DFT results

SrRhO6I (space group P312), (11-20) surface, 10.4 Å film; PBEsol; E_surf 1.00 J/m^2
Heusler MnCo2Si (space group Fm-3m, No. 225), Ru_Mn, sublattice concentration 1/8; HISS; density of states N(E) averaged over approximately EF ± 0.4 eV 0.317 states/eV per atom; spin polarization around the Fermi energy -9.75 %; total magnetization of the cell 41.1 μ_B; maximum local spin moment 3.658 μ_B
Rh (space group Fm-3m), neutral Rh vacancy, 27-atom cell, from the pure elements; MACE-MPA-0 (machine-learned potential); energy of formation 1.93 eV; vs measured: Rh (Fm-3m): vacancy formation energy = 1.71 eV
Hf2In4Ga(100) surface (space group P4/mbm, No. 127), 15.0 Å thick film; r2SCAN; workfunction 3.91 eV
Ca2CdO3(10-10) surface (space group P-3m1, No. 164), 5.9 Å thick film; r2SCAN; calculated direct band gap 1.988 eV
CaMg2AsSb (space group P3m1, No. 156), V_Sb×, 45-atom supercell, referenced to the pure elements; PET-MAD-S 1.6 (machine-learned potential); energy of formation 2.87 eV
CdS(110) surface (space group P4_2/mnm, No. 136), 17.5 Å thick film; HSE06; calculated direct band gap 0.571 eV; vs measured: bulk CdS (P63mc): band gap = 2.4 eV (295 K)
Ba8Sr6Ir (space group R-3, No. 148), V_Sr×, 30-site supercell; r2SCAN; average outward displacement of the defect's nearest neighbors -0.011 angstrom; greatest distance moved by any host atom 0.151 angstrom
Pb3Sn2S3Se2(110) surface (space group I4mm, No. 107), 11.8 Å thick film; sX-LDA; ionization energy 4.77 eV
FeNi4 (space group R-3m, No. 166), Au_Ni (next to 3 Fe and 9 Ni), sublattice concentration 1/28; PET-OMat-S (machine-learned potential); substitution energy 0.61 eV
La6NiSn2(111) surface (space group Fm-3m, No. 225), 5.9 Å thick film; r²SCAN+rVV10; workfunction 2.87 eV
Na4TlI5 (space group Immm), (100) surface, 9.1 Å film; HSE06; E_surf 0.17 J/m^2
SbSeCl (space group C2/m); HSE06+D3; calculated band-gap energy 1.54 eV
MnFe2B(100) surface (space group I-4, No. 82), 8.3 Å thick film; r2SCAN; density of states N(E) averaged over approximately EF ± 0.2 eV 0.637 states/eV per atom; spin polarization around the Fermi energy -17.90 %; maximum local spin moment 3.667 μ_B
CaScBi2 (space group R-3m, No. 166), Sn_Bi, sublattice concentration 1/14; HSE06; density of states N(E) averaged over approximately EF ± 0.4 eV 0.281 states/eV per atom
CaScCuS2Te (space group Cmcm, No. 63); r2SCAN; cell parameter a 3.836 angstrom; length of lattice vector b 13.49 angstrom; unit-cell edge length c 10.49 angstrom